DFT results

* Nb_2 cluster on α-cristobalite SiO2(101) (2.4 OSiMe3/nm², 2.4 OH/nm²), no chemical reaction with the support: r2SCAN+rVV10 (remark: this method missed its lab check; may include a change of the surface itself; an atom lies within the surface; rests on an intact structure that is metastable against reacting with the surface; the flat form isn't level) heaped or upright minus flat-lying energy difference 0.31 eV
* amorphous In-Ga-Zn oxide (In:Ga:Zn = 1:4:1), O atom (neighbours Ga at 1.81 Å (which has 4 O), Zn at 1.88 Å (4 O), Zn at 2.05 Å (4 O); 2.63 Å from the defect) at an O vacancy (charge +2; the missing O was bonded to 2 In and 1 Ga; nearest metals In at 2.3 Å, Ga at 2.7 Å, In at 2.8 Å, Ga at 3.1 Å and Ga at 3.3 Å): HSE06 ΔSCF on r2SCAN geometries (remark: not checked against measurements; a learned potential made the glass; without the cell's charged background, about 0.2 eV higher per unit of positive charge) ΔEB(O 1s) with respect to the pristine-film O average -0.47 eV
* In single atom on free-standing 1L 1H-MoS2 with an opposite-face S divacancy at minimum separation, at 2% biaxial tensile strain: HSE06+rVV10 on r2SCAN+rVV10 geometries (remark: the same calculation in r2SCAN+rVV10 missed its lab check) E_sheet + E_free atom − E_sheet+atom at the most stable site 2.94 eV, saddle-point energy for permeation relative to the free atom -0.60 eV, lowest-energy-site energy with respect to an adatom on the pristine monolayer -1.10 eV, energy of the penetration transition state referenced to the adatom on the pristine sheet 1.24 eV
* clean C54 TiSi2(001) surface, surface Ti atom (bonded to 8 Si, and to O of the adsorbate; 0.1 Å above the adsorbate-free surface's top heavy atom; one of 2 alike) beside intact adsorbed Ti(OiPr)4, 0.64 nm⁻² coverage: r2SCAN ΔSCF on r2SCAN+rVV10 geometries (remark: its lab check passed, but had no case like this; the thin slab distorts; the surface is metastable, as it has a lower form; its calibration, in a metal, may not carry over) Ti 2p3/2 binding energy (referenced to the Fermi level, calibrated to one measured line) 454.25 eV
* NiAl (space group Pm-3m), randomly placed Si atoms on Al sites, 25.0 per 100 lattice sites, or 50% of the Al sites: PBEsol typical dNN(Al–Al) 2.77 Å, typical dNN(Al→Si) 2.76 Å, typical dNN(Al→Ni) 2.44 Å, typical dNN(Si–Si) 2.83 Å, typical dNN(Si→Ni) 2.35 Å, typical dNN(Ni–Ni) 2.65 Å
* MgO (magnesium oxide), Pt on the Mg site, in the q = -2 charge state: r2SCAN avg. Bader charge (2 O sites, 2.0 Å from defect center) -1.45 e, Bader partial charge q on one magnesium atom lying 2.3 Å from the defect center 1.62 e, avg. Bader charge (2 O sites, 2.6 Å from defect center) -1.61 e, avg. Bader charge (4 Mg sites, 2.6 Å from defect center) 1.67 e, avg. Bader charge (2 O sites, 3.0 Å from defect center) -1.64 e, avg. Bader charge (2 O sites, 3.1 Å from defect center) -1.67 e
* oxygen interstitial near the interface between monoclinic HfO2(001) and amorphous SiO2, 2.2 Å into the monoclinic HfO2 from interface 1, bonded to 2 Hf + 1 O at charge +2, bonded to 2 Hf + 1 Si at charge -2: TASK (remark: one site in one model; not converged with the cell's size; its depth differs with its charge; the same calculation in HSE06 missed its lab check) (+2/+1) charge transition level above the VBM of monoclinic HfO2 0.75 eV
* adsorbate-free Cu (111) facet, C atom (in CH3; bonded to 3 H, and to 3 Cu of the surface; one of 2 alike) of the adsorbed product of the step AlMe2* → AlMe* + Me* (earlier: AlMe3 monomer dissociates at its bond to Me), 1.14 nm⁻² coverage: RPBE ΔSCF on r2SCAN+rVV10 geometries (remark: not checked against measurements; the product may have lower forms) vacuum-referenced C 1s BE shift (adsorbate-free substrate's work function added) from the vapor-phase AlMe3 value for C with bonds to 3 H and Al -1.04 eV
* GaN (gallium nitride), complex formed by F at an interstitial site and Sn on the Ga site, charge +1, spin 1/2, about C1 symmetry, nucleus: Ga with 4 N at 1.95 to 1.96 Å, 2.68 Å from the atom with the most spin: PBEsol on HSE06 geometries (remark: the isotropic part lacks core polarization) ⁶⁹Ga isotropic hyperfine coupling -15.0 MHz, axial hyperfine coupling constant b of ⁶⁹Ga (with A∥ = a + 2b) 0.90 MHz
* non-crystalline In–Ga–Zn oxide with [In]:[Ga]:[Zn] = 3:1:1, O atom (bonded to 3 In and 1 Zn; 3.95 Å from the defect) at an O vacancy holding one H (charge +1; as H on metal; the missing O was bonded to 3 In and 1 Zn; nearest metals In at 2.1 Å, In at 2.2 Å, Zn at 2.2 Å, In at 2.4 Å and Ga at 2.9 Å): r2SCAN (remark: such values missed their lab check; a learned potential made the glass) NQCC C_Q for ¹⁷O -1.16 MHz, quadrupolar asymmetry 0.49
* F on O's site in amorphous InGaZnO4, at an O site originally bonded to In at 2.05 Å, In at 2.06 Å, In at 2.12 Å, Fermi level at the conduction band minimum, against ½F2 and ½O2: DD-PBE0 (remark: a learned potential made the glass; not checked against measurements; one site in one model) formation energy in charge state +1 -0.52 eV
* zinc-blende ZnS (space group F-43m, #216), Al at an interstitial site: r2SCAN (remark: this charge state isn't settled) distance between Al and its nearest neighbor S in the -1 charge state 2.24 Å
* α-Al2O3 (space group R-3c), Ga on Al's site next to N on O's site, charge 0, spin 1/2, about C1 symmetry, nucleus: N with 1 Ga at 1.89 Å and 3 Al at 1.89 to 2.03 Å, part of the defect and with the most spin: HSE06 a_iso(¹⁴N) 20.9 MHz, dipolar hyperfine coupling T of ¹⁴N (A∥ = A_iso + 2T) 38.4 MHz, quadrupolar coupling constant CQ for nitrogen-14 5.88 MHz, η_EFG 0.25, N↑ − N↓ in the atom's Voronoi cell 0.814 electrons, spin-up minus spin-down s occupation in the atom's PAW sphere 0.018 electrons
* interfacial diffusion of F along the Ti-terminated Ir(111)–TiN(111) coincidence boundary, domain-matched at 16:13 surface unit cells, 13.9° twist, TiN carrying strains of 0.8% and 0.8%: r2SCAN (remark: this method missed its lab check; an idealized interface; metastable, as the host can rebuild around the defect) energy of the segregated solute minus that at its most stable site in bulk Ir -3.01 eV
* peroxyacetic acid/HF oxidation of the Si-H bond in the SiGe cluster model SiH2(GeH3)-H, in water, 3 additional explicit waters, 1 M preassociated etchant, alternative (not the lowest) path, one-step oxidation: ωB97M-V/SMD//B3LYP-D4 (remark: this method missed its lab check) Gibbs free energy barrier at 25 °C (largest rise from the reactants or any preceding minimum) 139.8 kJ/mol
* pristine β-Si3N4(0001), C atom (bonded to 3 H and Si; C-Si 1.85 Å; one of 5 alike) of intact adsorbed SiMe3(NHSiMe3), 0.67 nm⁻² coverage: r2SCAN ΔSCF on r2SCAN+rVV10 geometries (remark: not checked against measurements; the surface is metastable, as it has a lower form; at best metastable, as a reacted form is lower) core-level C 1s binding-energy shift (relative to C bonded to 3 H and Si in gaseous SiMe3(NHSiMe3)) 0.67 eV, initial-state part of the C 1s shift (relative to C bonded to 3 H and Si in gaseous SiMe3(NHSiMe3)) 1.65 eV, final-state (screening) part of the C 1s shift (relative to C bonded to 3 H and Si in gaseous SiMe3(NHSiMe3)) -0.98 eV
* SiHI2 on the PF3-modified Mo3Si(110) slab (silicon termination, initial PF3 surface density 3.7 per nm²), surface cell area 1.35 nm²: rev-vdW-DF2 (remark: the layer rearranges into a higher form than its reference, and a lower one may exist; an adsorbed state may be short-lived) net charge of the adsorbed species by Bader analysis -0.08 e, adsorption-induced work function shift Δφ -0.13 eV, highest harmonic vibrational frequency of the adsorbate 2158 cm⁻¹
* (NH2 + H)/AlN(10-10) (one Al-NH2 bond per top Al, one N-H bond per top N), N atom (in H7N3Ta; bonded to 3 H and Ta) of the adsorbed product of the step N-H* + N-Ta(NH2)4* → (N)2Ta(NH2)3* + NH3 (earlier: TaCl5 binds at N-H and loses Cl as HCl, then NH3 replaces the grafted group's Cl with NH2, releasing HCl (four times)), 1.08 nm⁻² coverage: PBEsol ΔSCF on r2SCAN+rVV10 geometries (remark: its lab check passed, but had no case like this; one NH2 had gained or lost an atom beforehand, which the equation doesn't show; the product may have lower forms) binding energy Eb of the nitrogen 1s level with respect to the vacuum level of the surface without adsorbates (calibrated to one measured line) 405.29 eV, N 1s core-level shift with respect to the substrate line 4.35 eV
* gas-phase protolysis WH2Cp2 + CH3C(O)OH → WH(CH3C(O)O)Cp2 + H2: ωB97X-D3(BJ) reaction entropy ΔSr (298 K, 1 bar) -54.1 J/(mol K), zero-point energy correction to the reaction enthalpy -19.7 kJ/mol
* ZrN (zirconium nitride) (space group Fm-3m, #225), pure shear stress on the (001) plane in the [100] direction: RPBE (remark: the same calculation in r2SCAN missed its lab check) τ_ideal (true shear stress, first peak) 28.5 GPa
* WSi2 (tungsten disilicide) (space group I4/mmm, #139), solute Pd atoms, rich limits from the elemental reference phases or the onset of spontaneous vacancy formation, neglecting secondary compound phases: RPBE on r2SCAN geometries (remark: not checked against measurements; may not be converged with the cell's size; this route is in doubt) activation energy for interstitial diffusion at equilibrium under W-rich conditions, referenced to the most stable site 6.07 eV, activation energy for interstitial diffusion at equilibrium under Si-rich conditions, referenced to the most stable site 6.41 eV
* aqueous H2O2–HCl oxidation of the Si–H bond of SiH(GeH3)2–H as a molecular model of SiGe, 3 additional explicit water molecules, 1 M preassociated etchant, single-step oxidation: r2SCAN-D4/SMD//B3LYP-D4 (remark: this method missed its lab check) ΔGRC relative to isolated reactants (T = 25 °C) 31.5 kJ/mol, Gibbs energy of the transition state relative to the separated reactants (Si-O forms, H-O forms, Si-H breaks, O-O breaks and H transfer, 25 °C) 86.5 kJ/mol, Gibbs energy ΔG of the post-reactive complex relative to the reactants at infinite separation (25 °C) -401.1 kJ/mol
* ZnO (zinc oxide) (space group P63mc, #186), wurtzite, under hydrostatic tensile stress: r2SCAN (remark: on a k-mesh that may miss the band edges) calculated energy gap Eg at mean linear strain ε = 0% 1.23 eV, calculated energy gap Eg at mean linear strain ε = 0.8% 1.19 eV, calculated energy gap Eg at mean linear strain ε = 2% 1.14 eV, calculated energy gap Eg at mean linear strain ε = 4% 1.04 eV, calculated energy gap Eg at mean linear strain ε = 6% 0.94 eV, calculated energy gap Eg at mean linear strain ε = 8% 0.84 eV
* β-gallium oxide (space group C2/m, #12), K on the Ga site, charge -1, spin 1/2, on the Ga site with 6 O at a mean 2.00 Å, about C1 symmetry, nucleus: Ga with 4 O at 1.81 to 1.91 Å, 1.91 Å from the atom with the most spin: HSE06 (remark: this charge is never the stable one; the isotropic part lacks core polarization) ⁶⁹Ga A-tensor eigenvalue of least magnitude -67.1 MHz, middle principal value of A(⁶⁹Ga) by magnitude -70.4 MHz, largest-magnitude principal value of the ⁶⁹Ga hyperfine tensor -73.2 MHz
* copper diffusing along a symmetric Σ3 (112)[1-10] tilt boundary in FCC iridium: PBEsol (remark: the same calculation in r2SCAN missed its lab check) relative energy of substitutional Cu, referenced to the most stable Cu state there 0.00 eV, excess energy of the Cu_Ir–V_Ir defect complex over the most favorable Cu state there 1.70 eV, energy of the Cu interstitial/interstitialcy relative to the lowest-energy Cu configuration there 2.40 eV
* SiC (space group F-43m), in shear on (001) along [100], other stresses relaxed: PBEsol (remark: the same calculation in r2SCAN missed its lab check; the crystal gives way abruptly) τ_ideal (true shear stress, first peak) 60.0 GPa
* paraguanajuatite (bismuth selenide), Mo on the Bi site: HSE06 distance between Mo and its nearest neighbor Se in the +1 charge state 2.54 Å, Δr(Mo) from the lattice site, q = +1 0.24 Å, distance between Mo and its nearest neighbor Se in the 0 charge state 2.64 Å, Δr(Mo) from the lattice site, q = 0 0.27 Å
* In-Ga-O in the amorphous phase (In:Ga at. ratio 2:1), In atom (bonded to 6 O; 3.17 Å from the defect) at interstitial H (charge -1; as H on metal; nearest metals In at 1.9 Å, In at 2.3 Å, Ga at 3.0 Å, Ga at 3.1 Å and In at 3.2 Å): r2SCAN (remark: not checked against measurements; a learned potential made the glass; usually not the lowest form at this charge; without the cell's charged background, about 0.2 eV higher per unit of positive charge; with the core hole its sign may differ) In 1s XPS binding energy shift (initial-state approximation) referenced to the mean of all In sites in the defect-free film 0.42 eV, ΔEB(In 1s, initial state) with respect to the same site in the defect-free cell 0.06 eV
* CuAl2 (copper dialuminide) (space group I4/mcm, #140), vacancy-assisted La migration, replacing aluminum, with an aluminum-site vacancy as its partner: r2SCAN (remark: not checked against measurements; an upper bound; activation energies built on it missed their lab check) in-plane migration barrier, (110) plane 2.31 eV, upper bound on the barrier to 3D long-range migration, Em 2.39 eV, energy of the highest solute–vacancy exchange transition state above the lowest-energy solute–vacancy pair 1.80 eV
* Pt_5 cluster on the clean RuAl(110) surface, lowest-energy structure found, unreacted with the surface: RPBE (remark: the same calculation in r2SCAN+rVV10 missed its lab check; a larger cell may hold a lower, longer shape) per-atom dissociation energy of the supported cluster into isolated adatoms 0.11 eV, ΔE for detaching one adatom to infinite separation on the surface 0.32 eV, ΔE per atom relative to bulk metal -0.14 eV, mean adsorption energy per atom relative to free atoms (positive = exothermic) 4.97 eV, dissociation energy into adsorbed 3-atom and 2-atom clusters 0.23 eV
* reaction Co(tmeda)Cl2* → Co(tmeda)Cl* + Cl* on Co/Si-terminated CoSi2(110), tmeda: tetramethylethylenediamine: optB88-vdW//rev-vdW-DF2 (remark: this method puts whole depositions too far uphill) surface reaction energy ΔE, each adsorbate in its own cell -0.60 eV
* BAs (F-43m) with Zn on 3.12% of the B sites (1.1×10²¹ cm⁻³), periodic array of neutral dopants, at the undoped r2SCAN lattice, no spin-orbit coupling: LAK on r2SCAN geometries (remark: not checked against measurements) rms hole–impurity matrix element times supercell volume at momentum transfer 0.66 Å⁻¹, 0.48 eV from the band edge 120 eV Å³